First-principles data

## amorphous InGaZnO4, Ga atom (bonded to 5 O; 3.55 Å from the defect) at an O vacancy holding one H (charge +1; as H on metal; the missing O was bonded to 1 In, 1 Ga and 2 Zn; nearest metals Ga at 2.0 Å, Zn at 2.2 Å, Zn at 2.4 Å, In at 3.0 Å and Ga at 3.1 Å)
r²SCAN results
remark: such values missed their lab check; a learned potential made the glass
quadrupole coupling C_Q of ⁷¹Ga: -25.6 MHz
field-gradient asymmetry η: 0.25